N on O's site in amorphous In-Ga-Zn oxide (In:Ga:Zn = 5:1:3), at an O site originally bonded to Ga at 1.85 Å, Zn at 1.94 Å, Zn at 1.95 Å, Fermi level at the conduction band minimum, against ½N2 and ½O2 | DD-PBE0 (remark: a learned potential made the glass; not checked against measurements, and a related check on crystals missed; one site in one model) | formation energy in charge state +1: 5.46 eV | formation energy in charge state -1: 3.31 eV
Ru(PF3) adsorbed on Al-terminated RuAl(100) | RPBE//rev-vdW-DF2 (remark: the same calculation in rev-vdW-DF2 missed its lab check) | ΔE_f [Ru(s), HF(g), PH3(g), H2(g) reference]: -1.44 eV
Co(CH3C(O)CHC(CH2)O) on the Co/Si-terminated CoSi(100) surface | optB88-vdW//rev-vdW-DF2 (remark: the same calculation in rev-vdW-DF2 missed its lab check) | ΔE_f [Co(s), CH4(g), H2O(g), H2(g) reference]: 4.44 eV
SiH2N(CH3)2 adsorbed on Mo(321) | optB88-vdW//rev-vdW-DF2 (remark: the same calculation in rev-vdW-DF2 missed its lab check) | E_f (vs. CH4(g), NH3(g), SiH4(g), H2(g)): -1.21 eV
Ru(0001) surface with adsorbed Ru(CH3C(O)CHC(CH2)O) | RPBE//rev-vdW-DF2 (remark: the same calculation in rev-vdW-DF2 missed its lab check) | ΔE_f [Ru(s), CH4(g), H2O(g), H2(g) reference]: 7.38 eV
Mo(C6H6)* on Si-terminated tetragonal MoSi2(112) precovered with 9.7 Si*/nm², slab area 1.24 × 10⁻¹⁴ cm² per cell | optB88-vdW//rev-vdW-DF2 (remark: the same calculation in rev-vdW-DF2 missed its lab check on clean surfaces; the surface itself rearranges; the layer rearranges into a lower form than its reference; the layer has a lower arrangement that the search missed) | formation energy, ΔE_form, using solid Mo, CH4 gas and H2 gas as references: 4.53 eV | change in adsorbate binding energy from the clean surface (positive = weakened, negative = strengthened): 0.00 eV
SiH2CH3 on the Si-terminated (021) facet of TiSi2 in the C49 structure (axis convention a < c < b) | r²SCAN+rVV10//rev-vdW-DF2 (remark: the same calculation in rev-vdW-DF2 missed its lab check) | formation energy taking CH4(g), SiH4(g) and H2(g) as reference states: -0.88 eV
F_O defect in a-In-Ga-Zn-O with a cation ratio of In:Ga:Zn = 1:4:1, site: O, original coordination: 3 Ga (1.90, 1.90, 1.92 Å), Fermi level: CBM, reference states: ½F2 and ½O2 | DD-PBE0 (remark: a learned potential made the glass; not checked against measurements; one site in one model; may include the glass's own relaxation) | formation energy in charge state +1: 0.49 eV